Simulation summary

crystal; space group; method; remark; bulk modulus [GPa]; measured
WMoO4; P-6m2; PET-MAD-S 1.6+D3(BJ) (machine-learned potential); -; 89; -
zirconium molybdenum sulfide (ZrMoS4); P-6m2, no. 187; GFN1-xTB (tight binding); doubtful: it relaxed to a cell whose proportions differ from the given one's by over 8%; 54; -
LaTiPb intermetallic; P6_3/mmc, no. 194; MACE-MPA-0 (machine-learned potential); -; 52; -
Zn4GeSiO8; P3m1; rigid-ion Morse (force field); -; 115; -
AsSb3Se2Te4; R3m, no. 160; MACE-MPA-0+D3(BJ) (machine-learned potential); -; 40; -
In2AlNAs2; Imm2; PET-MAD-S 1.6 (machine-learned potential); -; 82; -
rubidium tin fluoride (Rb2SnF6); P-3m1, no. 164; CHGNet 0.3.0 (machine-learned potential); -; 19; -
LiAgGa2 intermetallic; Fm-3m, no. 225; MACE-MPA-0 (machine-learned potential); -; 53; -
Au; -; LAK; -; 101; bulk modulus 171 GPa (isothermal)
Sn4S7Se; R3m, no. 160; MACE-MPA-0+D3(BJ) (machine-learned potential); -; 52; -
LiAgClBr; P4/mmm; MACE-MPA-0 (machine-learned potential); -; 32; -
gallium indium oxide (Ga3InO6); R3, no. 146; DFT (PBE); -; 179; -
indium scandium nitride (In5ScN6); Pmm2, no. 25; MACE-MPA-0 (machine-learned potential); -; 111; -
ReMoO6; P4/mbm; PET-OMat-S (machine-learned potential); -; 161; -
double perovskite Cs2AgInBr6; -; PET-OMat-S (machine-learned potential); -; 22; -
Sn4S2TeSe; Pm, no. 6; rVV10; -; 28; -